1. TiNb2Mo4 (Cm, No. 8), tin atom occupying a niobium lattice site (14-fold site), 1 in 8: LDA density of states within about 0.4 eV of the Fermi level 0.789 states/eV per atom
2. Ge3C (P3m1, No. 156), (11-20) surface plane, 7.1 Å film: r²SCAN (remark: doubtful: it includes the strain energy of another functional's geometry) surface energy 0.45 J/m²